DFT results

Formula & Space group & System & Theory & Remark & Result \\
\hline
trigonal InSiS$_{3}$ & P$\bar{3}$1m, trigonal & - & vdW-DF3-opt2 & - & formation energy -0.70 eV/atom \\
rhombohedral AgPdLaMg & R3m, rhombohedral & - & PBEsol & - & orientationally averaged ρλ figure of merit 14.89 10⁻¹⁶ Ω m²; basal-plane ρλ 11.85 10⁻¹⁶ Ω m²; product of resistivity and electron mean free path along the c direction 30.60 10⁻¹⁶ Ω m²; ν$_{H}$ 0.323; v$_{L}$ (polycrystal) 3.819 km/s; shear sound speed (polycrystalline) 1.953 km/s \\
rhombohedral In$_{3}$S$_{2}$ & R$\bar{3}$m, rhombohedral & constrained to the Sc$_{3}$S$_{2}$ lattice & HSE06 & - & calculated E$_{gap}$ 0.00 eV \\
tetragonal ordered Ga$_{0.2}$Al$_{0.8}$As$_{0.4}$Sb$_{0.6}$ & I$\bar{4}$m2, tetragonal & - & TPSS & - & formation energy -0.21 eV/atom \\
tetragonal CdAgAsO$_{4}$ & I$\bar{4}$, tetragonal & - & PBEsol & - & C$_{13}$ 26.25 GPa; C$_{33}$ 37.97 GPa; C$_{44}$ 8.59 GPa; ν$_{H}$ 0.390 \\
Al4N2PAs & I-42m & - & r2SCAN & without LO-TO splitting & ω$_{max}$(Γ) 544 cm⁻¹ \\
rhombohedral Ag$_{5}$H$_{4}$F & R$\bar{3}$m, rhombohedral & - & r2SCAN+D3(BJ) & - & volume 10.9 Å³/atom \\
fluorite-type In$_{2}$Pt & - & - & LAK & - & DOS within ~0.2 eV of E$_{F}$ 0.379 states/eV per atom; mean Fermi velocity ⟨v$_{F}$⟩ 11.47 10⁵ m/s \\
orthorhombic SbAsS$_{2}$F$_{2}$ & Pmn2$_{1}$, orthorhombic & - & SCAN+rVV10 & - & effective mass of electrons 0.47 m₀ \\
rhombohedral In$_{2}$Ga$_{3}$S$_{2}$ & R$\bar{3}$m, rhombohedral & - & r2SCAN+D3(BJ) & - & volume 20.1 Å³/atom \\
orthorhombic Na$_{2}$KP & Pmmn, orthorhombic & (001) plane strained biaxially by +0.75% & PET-OMAD-S (machine-learned potential) & - & volume 27.8 Å³/atom \\
orthorhombic ordered Ge$_{0.125}$Si$_{0.875}$ & Pmm2, orthorhombic & - & GW (G₀W₀@HSE06) & - & calculated E$_{gap}$ 1.29 eV \\